DFT results

With r2SCAN, we obtain for the Sn-decorated (21-31) twin boundary of hcp-Ru (solute coverage 1.07 atoms/nm²) (remark: this method missed its lab check) a lowest segregation energy E_seg,min with respect to the most stable solute site in bulk Ru (negative if bound) of -1.15 eV.